DFT results

compound & space group & theory & result \\
\hline
ScNi3Ge2 & P6/mmm, No. 191 & r²SCAN & mean Bader charge (Sc) 1.64 e; mean Bader charge (Ni) -0.39 e; mean Bader charge (Ge) -0.24 e \\
Bi2SnS4 & C2/m, No. 12 & r2SCAN+rVV10 & mean Bader charge (Bi) 1.34 e; mean Bader charge (Sn) 1.14 e; mean Bader charge (S) -0.95 e \\
Ra2CmSbO6 & Fm-3m & r²SCAN & mean Bader charge (Ra) 1.62 e; mean Bader charge (Cm) 2.08 e; mean Bader charge (Sb) 3.01 e; mean Bader charge (O) -1.39 e \\
PbSn3Se4 & Cmmm, No. 65 & r2SCAN+rVV10 & mean Bader charge (Pb) 0.91 e; mean Bader charge (Sn) 0.92 e; mean Bader charge (Se) -0.92 e \\
C9H14ClNO6 & C2/c, No. 15 & r2SCAN+rVV10 & mean Bader charge (C) 0.51 e; mean Bader charge (H) 0.36 e; mean Bader charge (O) -1.25 e; mean Bader charge (N) -1.34 e; mean Bader charge (Cl) -0.74 e \\
YFeF6 & C2/m, No. 12 & r2SCAN+U+rVV10 & mean Bader charge (Y) 2.44 e; mean Bader charge (Fe) 2.16 e; mean Bader charge (F) -0.77 e \\
spinel CuCr2Te4 & - & r2SCAN+rVV10 & mean Bader charge (Cu) 0.23 e; mean Bader charge (Cr) 0.98 e; mean Bader charge (Te) -0.55 e \\
OsOBrCl & Imm2, No. 44 & r2SCAN+rVV10 & mean Bader charge (Os) 1.61 e; mean Bader charge (O) -0.93 e; mean Bader charge (Br) -0.25 e; mean Bader charge (Cl) -0.43 e \\